Computed values

Within PET-OMat-S (machine-learned potential), NbAg3SeTe3 (No. 160) is found to have a min. optical phonon freq. at Γ (imag. as negative) of 26.57 1/cm.